First-principles data

GGA-PBEsol run on ordered Ga₀.₅Al₀.₅As in #160, (0001) in-plane biaxial strain of -2.4%, no out-of-plane cell relaxation finished: energy relative to the unstrained cell = 15.70 meV/atom, mean in-plane stress, positive in tension = -4.747 GPa
DFT-LDA run on ordered AuBr₀.₅I₀.₅ in #38 finished: theoretical band gap = 0.00 eV